r2SCAN meta-GGA predicts that LaBrClI (Pm) (3 + 3 superlattice) has a hole effective mass m_h* harmonically averaged over directions of 1.270 m_0.

DFT (PBEsol) predicts that chalcopyrite magnesium silicon arsenide has a hole effective mass m_h* harmonically averaged over directions of 0.221 m_0.